Within r²SCAN with HSE06 band edges, interstitial Cl in zinc-blende AlAs (F-43m) (remark: a lower state may be missing) is found to have a highest stable charge of 1 e and a lowest stable charge of -1 e.
An iron interstitial defect in α-trisilicon tetranitride (P31c, No. 159) was studied in hybrid DFT (HSE06) (remark: a lower state may be missing; a further charge may be stable; this method missed its lab check), where its highest stable charge equals 2 e.
In on Ba's site in rhombohedral BaTiO3 (R3m) was studied in hybrid DFT (HSE06) (remark: this method missed its lab check), where its highest stable charge equals 1 e and its lowest stable charge equals -1 e.
Within r²SCAN with HSE06 band edges, germanium incorporated on the boron sublattice in c-boron nitride (remark: a further charge may be stable; this method missed its lab check) is found to have a highest stable charge of 1 e and a lowest stable charge of 0.00 e.